DFT results

Crystal & Symmetry & System & Functional & Remark & Y 3d XPS binding energy shift from the pristine host (initial-state approximation, one atom 4.0 Å away from the defect center) [eV] & Y 3d XPS binding energy shift from the pristine host (initial-state approximation, one atom 4.6 Å away from the defect center) [eV] & Y 3d XPS binding energy shift from the pristine host (initial-state approximation, one atom 4.8 Å away from the defect center) [eV] & Y 3d XPS binding energy shift from the pristine host (initial-state approximation, one atom 5.9 Å away from the defect center) [eV] \\
\hline
cubic Y$_2$O$_3$ & Ia-3 & Ca–Si defect pair (Ca$_{\mathrm{Y}}$–Si$_{\mathrm{Y}}$), defect charge 0, Y site with CN = 6, host d(Y–O) = 2.25–2.33 Å & DFT-r2SCAN & such values missed their lab check, which had only other elements & -0.05 & -0.07 & -0.19 & 0.41 \\